{"formula": "alpha-B", "sg": "R-3m", "measured": "B (β-rhombohedral, R-3m): hole mass = 1.8 m_e", "xc": "GGA-PBE", "reciprocal of the direction-averaged inverse hole effective mass [m_e]": 0.282}
{"formula": "WO3", "sg": "Cmcm", "case": "-1% uniaxial strain along [100]", "xc": "GGA-PBEsol", "remark": "doubtful", "reciprocal of the direction-averaged inverse hole effective mass [m_e]": 1.622}